Calculated properties

With LDA, we obtain for a neutral vacant Ta site in TaSiC2 in R3m (28-atom host supercell) a near-Fermi-level density of states (DOS, window half-width ≈ 0.4 eV) of 0.262 states/eV per atom.